DFT results

crystal & case & theory & remark & result \\
\hline
an adlayer of N(CH3)2 on Al/Ni-terminated NiAl(110) & 0.94 nm² cell & r²SCAN+rVV10//rev-vdW-DF2 & not checked against measurements; a forced packing, past saturation; may be far too high, as forms that rebuild the surface were set aside & mean formation energy per adsorbate (8.5 per nm², against CH4(g), NH3(g) and H2(g)) 3.59 eV \\
an adlayer of SiH on Mo/Si-terminated tetragonal MoSi2(110) & 1.25 nm² cell & rev-vdW-DF2 & not checked against measurements & mean formation energy per adsorbate (13.6 per nm², against SiH4(g) and H2(g)) -0.34 eV; mean formation energy per adsorbate (16.8 per nm², against SiH4(g) and H2(g)) 0.07 eV \\
cobalt adlayer on CoSi$_{2}$(110) with mixed Co/Si termination & 1.21 nm² of surface per periodic cell & r²SCAN+rVV10//rev-vdW-DF2 & not checked against measurements; lies above a mixture of thinner and denser layers in rev-vdW-DF2; may include the slab's own magnetism; may be far too high, as forms that rebuild the surface were set aside & mean formation energy per adsorbate (17.3 per nm², against Co(s)) 0.23 eV \\
layer of adsorbed O atoms on Si-terminated ZrSi$_{2}$(021) (c < a < b setting) & 0.92 nm² of surface per periodic cell & optB88-vdW//rev-vdW-DF2 & not checked against measurements; the surface itself rearranges; lies above a mixture of thinner and denser layers in rev-vdW-DF2 & mean formation energy per adsorbate (6.6 per nm², against O2(g)) -3.87 eV; mean formation energy per adsorbate (8.7 per nm², against O2(g)) -3.80 eV; mean formation energy per adsorbate (10.9 per nm², against O2(g)) -3.83 eV; mean formation energy per adsorbate (13.1 per nm², against O2(g)) -3.87 eV \\
an adlayer of TaCp on Al-terminated Al3Ta(110) & 1.4 nm² cell & r²SCAN+rVV10//rev-vdW-DF2 & not checked against measurements; a forced packing, past saturation & mean formation energy per adsorbate (5.0 per nm², against Ta(s), CH4(g) and H2(g)) 6.67 eV \\
layer of adsorbed OH on Ni/Si-terminated NiSi(010) (lattice parameters b < a < c) & 1.16 nm² of surface per periodic cell & r²SCAN+rVV10//rev-vdW-DF2 & not checked against measurements; the surface itself rearranges; may be far too high, as forms that rebuild the surface were set aside & mean formation energy per adsorbate (13.9 per nm², against H2O(g) and H2(g)) -1.00 eV \\
Si adlayer on the Cu(111) surface & 0.9 nm² of surface per periodic cell & r²SCAN+rVV10//rev-vdW-DF2 & at best metastable in rev-vdW-DF2 & mean formation energy per adsorbate (15.5 per nm², against SiH4(g) and H2(g)) -0.26 eV; mean formation energy per adsorbate (16.6 per nm², against SiH4(g) and H2(g)) -0.17 eV; mean formation energy per adsorbate (17.7 per nm², against SiH4(g) and H2(g)) -0.08 eV \\
an adlayer of acac on Al/Ir-terminated IrAl(110) & 1.02 nm² cell, acac: acetylacetonate & rev-vdW-DF2 & not checked against measurements; lies above a mixture of thinner and denser layers in rev-vdW-DF2 & mean formation energy per adsorbate (3.9 per nm², against CH4(g), H2O(g) and H2(g)) 4.63 eV \\
an adlayer of SiF on Si-terminated tetragonal WSi2(112) & 1.24 nm² cell & optB88-vdW//rev-vdW-DF2 & not checked against measurements; lies above a mixture of thinner and denser layers in rev-vdW-DF2; may be far too high, as forms that rebuild the surface were set aside & mean formation energy per adsorbate (6.4 per nm², against HF(g), SiH4(g) and H2(g)) -1.33 eV \\
I adlayer on the Ni(111) surface & 0.85 nm² of surface per periodic cell & optB88-vdW//rev-vdW-DF2 & not checked against measurements & mean formation energy per adsorbate (8.3 per nm², against I2(g)) -1.46 eV \\
molybdenum (111) surface with adsorbed N(CH$_{3}$)$_{2}$ & 1.2 nm² of surface per periodic cell & optB88-vdW//rev-vdW-DF2 & - & mean formation energy per adsorbate (0.8 per nm², against CH4(g), NH3(g) and H2(g)) 0.47 eV; mean formation energy per adsorbate (1.7 per nm², against CH4(g), NH3(g) and H2(g)) 0.45 eV; mean formation energy per adsorbate (2.5 per nm², against CH4(g), NH3(g) and H2(g)) 0.43 eV; mean formation energy per adsorbate (3.3 per nm², against CH4(g), NH3(g) and H2(g)) 0.51 eV; mean formation energy per adsorbate (4.2 per nm², against CH4(g), NH3(g) and H2(g)) 0.59 eV; mean formation energy per adsorbate (5.0 per nm², against CH4(g), NH3(g) and H2(g)) 0.71 eV \\
adsorbed layer of C atoms on Si/Ti-terminated Ti$_{5}$Si$_{3}$(0001) & 1.44 nm² of surface per periodic cell & rev-vdW-DF2 & not checked against measurements; the surface itself rearranges; lies above a mixture of thinner and denser layers in rev-vdW-DF2; the program warned about an electronic state & mean formation energy per adsorbate (12.5 per nm², against CH4(g) and H2(g)) 1.27 eV \\
adlayer of MoCp on Si-terminated Mo3Si(110) & 1.35 nm² of surface per periodic cell & r²SCAN+rVV10//rev-vdW-DF2 & not checked against measurements; a forced packing, past saturation & mean formation energy per adsorbate (5.2 per nm², against Mo(s), CH4(g) and H2(g)) 6.35 eV \\
Si-terminated C49-TiSi$_{2}$(021) (lattice parameters a < c < b) covered with atomic titanium & 1.36 nm² of surface per periodic cell & r²SCAN+rVV10//rev-vdW-DF2 & not checked against measurements; may include the slab's own magnetism & mean formation energy per adsorbate (3.7 per nm², against Ti(s)) -0.34 eV; mean formation energy per adsorbate (18.4 per nm², against Ti(s)) -0.11 eV \\
MeCp-covered Ru(0001) & 1.59 nm² of surface per periodic cell & r²SCAN+rVV10//rev-vdW-DF2 & not checked against measurements & mean formation energy per adsorbate (0.6 per nm², against CH4(g) and H2(g)) 4.51 eV; mean formation energy per adsorbate (1.3 per nm², against CH4(g) and H2(g)) 4.58 eV; mean formation energy per adsorbate (1.9 per nm², against CH4(g) and H2(g)) 4.67 eV; mean formation energy per adsorbate (2.5 per nm², against CH4(g) and H2(g)) 4.76 eV; mean formation energy per adsorbate (3.1 per nm², against CH4(g) and H2(g)) 5.30 eV; mean formation energy per adsorbate (4.4 per nm², against CH4(g) and H2(g)) 6.04 eV \\
adsorption layer of SiF on the (210) facet of TiSi (silicon termination, cell edges b < c < a) & 0.97 nm² of surface per periodic cell & RPBE//rev-vdW-DF2 & not checked against measurements; at best metastable in rev-vdW-DF2 & mean formation energy per adsorbate (14.4 per nm², against HF(g), SiH4(g) and H2(g)) -0.51 eV \\